Crystal	Space group	Case	Functional	Remark	net magnetization [Bohr magnetons per atom]
orthorhombic Ti3Mn3InSb	Amm2, no. 38	biaxially strained by +2.4% in the (001) plane, cell otherwise fixed	DFT-PBEsol	doubtful	0.60
inverse Heusler Mn2CoSi	-	-	DFT-r2SCAN	-	2.11